DFT results

Task: estimate the r2SCAN with HSE06 band edges result for the point defect Co_Al in titanite-type CaAlSiO4F (remark: further charges may be stable).
Answer: (+1/0) defect level above the top of the valence band 1.10 eV, donor ionization energy (+1/0) 6.17 eV, acceptor ionization energy (0/-1) 2.99 eV, (0/-1) defect level below the bottom of the conduction band 4.28 eV, (-1/-2) defect level above the top of the valence band 6.34 eV and (-1/-2) defect level below the bottom of the conduction band 0.93 eV

Q: What does r2SCAN+rVV10 with HSE06 band edges give for interstitial F in 2H-WS2 (P63/mmc)?
A: The acceptor ionization energy (0/-1) is 0.09 eV and the (0/-1) defect level below the bottom of the conduction band is 1.48 eV.